rev-vdW-DF2 run on the reaction Rh(C2H4)2(Cp)* + O* → Rh(C2H4)2* + cyclo[CH(O)CHCHCHCH]* on Rh(100) (remark: this method missed its lab check; an adsorbate's ring lies on the surface, and has nearly left its metal; the saddle is only one stage's, and another may be higher; DFT didn't follow the whole path) finished: ΔE‡ from the separately adsorbed reactants = 1.30 eV
r2SCAN+rVV10//rev-vdW-DF2 run on Si2H6* + F* → SiH3SiH2* + HF* over Ir(211) at an F precoverage of 12.8 per nm², 1.09 nm² cell (remark: the same calculation in rev-vdW-DF2 missed its lab check on clean surfaces' barriers; the layer rearranges into a higher form than its reference, and a lower one may exist; a pose with a barely broken bond is lower; an adsorbed state may be short-lived; it may split as it lands; an earlier saddle may be higher; the top lies below the separated reactants or products) finished: ΔE‡ from the separately adsorbed reactants = -0.55 eV